Calculated properties

According to r2SCAN+rVV10, the reaction O-H* + HfI4 → O-HfI3* + HI at a full inhibitor layer of (dimethylamino)trimethylsilane (bound by SiMe3(NMe2) + H* → SiC3H9* + C2H7N; 2.8 per nm²) on OH-terminated amorphous SiO₂ (4.1 OH nm⁻²) (1.45 nm² periodic slab model) (remark: an unconfirmed saddle; one patch of a glass that a learned potential made; the slab has a lower form) has a Bader charge of the reacting O atom at the transition state of -1.45 e, a Bader charge of the reacting H atom at the transition state of 0.35 e, a Bader charge of the reacting Hf atom at the transition state of 2.21 e and a Bader charge of the reacting I atom at the transition state of -0.37 e.
According to r2SCAN+rVV10, the reaction Mo(CO)6 → Mo(CO)5* + CO at a full inhibitor layer of CF3COOH (bound by CF3COOH + OH* → C2O2F3* + H2O; 3.6 per nm²), less one molecule per cell, on OH-terminated amorphous Al₂O₃ (7.2 OH nm⁻²) (1.11 nm² periodic slab model) (remark: one patch of a glass that a learned potential made; the slab has a lower form) has a Bader charge of the reacting O atom at the transition state of -1.44 e, a Bader charge of the reacting Mo atom at the transition state of 1.42 e and a Bader charge of the reacting C atom at the transition state of 1.14 e.